Calculated properties

In2As3P3 (space group R3m) | r2SCAN+rVV10 | density 5.27 g cm⁻³ | energy relative to competing phases 71 meV per atom | cohesive energy Ec 3.25 eV atom⁻¹ | density of states at the Fermi level 0.15 per eV per atom
tetragonal cesium strontium antimonide (CsSrSb) (space group P4/nmm) | r2SCAN+rVV10 | density 4.01 g cm⁻³ | energy relative to competing phases -49 meV per atom | cohesive energy Ec 2.83 eV atom⁻¹
tetragonal tantalum thallium telluride (Ta7TlTe2) (space group P4/mmm) | r2SCAN+rVV10 | density 13.47 g cm⁻³ | cohesive energy Ec 6.70 eV atom⁻¹ | density of states at the Fermi level 0.742 per eV per atom
triclinic Ag7 Al8 I1 Ni1 Te15 (space group P1) | HSEsol | density 5.45 g cm⁻³ | energy relative to competing phases 66 meV per atom
tetragonal intermetallic Cu3Hg2Al2 (space group I4/mmm) | r2SCAN | density 9.71 g cm⁻³ | energy relative to competing phases 164 meV per atom | cohesive energy Ec 2.83 eV atom⁻¹ | density of states at the Fermi level 0.32 per eV per atom
hexagonal zirconium tantalum gallium carbide (Zr3Ta2Ga3C) (space group P63/mcm) | r2SCAN | density 9.39 g cm⁻³ | energy relative to competing phases 59 meV per atom | cohesive energy Ec 6.11 eV atom⁻¹ | density of states at the Fermi level 0.58 per eV per atom
orthorhombic intermetallic CsHf12In3Bi3 (space group Amm2) | r2SCAN+rVV10 | density 11.17 g cm⁻³ | energy relative to competing phases 71 meV per atom | cohesive energy Ec 5.27 eV atom⁻¹ | density of states at the Fermi level 0.73 per eV per atom
monoclinic yttrium copper gallium oxide (Y7Cu16GaO32) (space group P2) | HSE06 | density 6.17 g cm⁻³
tetragonal nickel platinum silicide (NiPtSi4) (space group P4/mmm) | r2SCAN | density 6.98 g cm⁻³ | energy relative to competing phases 45 meV per atom | cohesive energy Ec 5.20 eV atom⁻¹ | density of states at the Fermi level 0.26 per eV per atom
orthorhombic intermetallic BaRu2Ga8 (space group Pbam) | r2SCAN | density 7.46 g cm⁻³ | cohesive energy Ec 3.81 eV atom⁻¹ | density of states at the Fermi level 0.32 per eV per atom
Al2(NH)(NH2)N (space group P21) | r2SCAN | density 2.28 g cm⁻³ | energy relative to competing phases 32 meV per atom | cohesive energy Ec 4.52 eV atom⁻¹
SrLa2Al3O9 (space group P4/mmm) | r2SCAN | density 6.00 g cm⁻³ | energy relative to competing phases 27 meV per atom | cohesive energy Ec 6.43 eV atom⁻¹ | density of states at the Fermi level 0.36 per eV per atom
Zr2Ta3 (space group P42/mnm), no spin | r2SCAN | density 12.11 g cm⁻³ | cohesive energy Ec 6.96 eV atom⁻¹ | density of states at the Fermi level 1.138 per eV per atom
orthorhombic hafnium zirconium aluminum nitride (Hf2ZrAlN) (space group Cmcm) | r2SCAN | density 9.63 g cm⁻³ | energy relative to competing phases 1 meV per atom | cohesive energy Ec 6.46 eV atom⁻¹ | density of states at the Fermi level 0.47 per eV per atom
triclinic gadolinium indium gallium selenide (GdIn6GaSe20) (space group P1) | r2SCAN+rVV10 | density 5.25 g cm⁻³ | energy relative to competing phases 72 meV per atom | cohesive energy Ec 3.31 eV atom⁻¹
monoclinic intermetallic SrCa2Ni3 (space group C2/m) | r2SCAN+rVV10 | density 3.70 g cm⁻³ | energy relative to competing phases 28 meV per atom | cohesive energy Ec 3.58 eV atom⁻¹ | density of states at the Fermi level 0.60 per eV per atom